First-principles data

We ran PBEsol on wurtzite AlN with Ca on 8.33% of the cation sites and Hf on 8.33% of the cation sites ((0001) film at -2% biaxial strain, one quasi-random Al40Ca4Hf4N48 cell, single domain) (remark: not checked against measurements) and found that its piezoelectric modulus e$_{33}$ is 1.34 C/m2, its piezoelectric modulus e$_{31}$ is -0.74 C/m2, its piezoelectric modulus e$_{15}$ is -0.52 C/m2 and its effective e$_{31}$ of a clamped film is -1.25 C/m2. When Zn-Ti co-doped wurtzite AlN with 8.33% Zn and 8.33% Ti on the cation sites (film orientation (0001), -2% biaxial strain, single quasi-random Al$_{40}$Zn$_{4}$Ti$_{4}$N$_{48}$ supercell, mono-domain) is calculated with PBEsol (remark: not checked against measurements), the piezoelectric modulus e$_{33}$ is 1.36 C/m2, the piezoelectric modulus e$_{31}$ is -0.74 C/m2, the piezoelectric modulus e$_{15}$ is -0.43 C/m2 and the effective e$_{31}$ of a clamped film is -1.19 C/m2.